Computed values

GaAl2N3 (Cm, no. 8) (+0.5% biaxial strain in the (001) plane) was studied in PBE, where its effective mass of electrons equals 0.25 m_0.